Calculated properties

## Ta₃Mo₂ (R3̄m, No. 166)
PBEsol results
density of states within about 0.4 eV of the Fermi level: 0.748 states/eV per atom

## Mn₂As₂O₇(110) (C2/m, No. 12), slab thickness = 15.7 Å
r2SCAN results
remark: not the ground state; doubtful: the result may have an error that comes from the set-up or the analysis
largest spin moment on one atom: 4.417 μB

## Pb₇S₂Se₃Te₂ (P1̄, No. 2), Sb at the Se position (site 1 of 2), sublattice concentration 1/6
BEEF-vdW results
computed widest gap near the Fermi level: 0.435 eV
computed gap between filled and empty levels: 0.000 eV

## Mn5Si3-type Y₅Si₃, K at the Y position (15-fold site), sublattice concentration 1/20
HSE03 results
density of states within about 0.4 eV of the Fermi level: 0.499 states/eV per atom

## 1T-CaI₂, freestanding sheet, N = 2 layers
HSE06+D3 results
mean electron effective mass: 0.54 m_e

## rhombohedral double perovskite Ba₂BiTaO₆, Na at the Ta position, sublattice concentration 1/4
LDA results
remark: doubtful: it includes the strain energy of another functional's geometry
substitution energy: 9.76 eV

## ZrCoC (P6̄2m, No. 189), neutral C self-interstitial, 27-atom cell, μi = μi(pure element)
HSE06 results
remark: doubtful: it includes the strain energy of another functional's geometry
formation energy: 1.42 eV

## ScNiZn₄ (Pmma, No. 51), Ta at the Sc position, sublattice concentration 1/4
PBEsol results
density of states within about 0.4 eV of the Fermi level: 0.464 states/eV per atom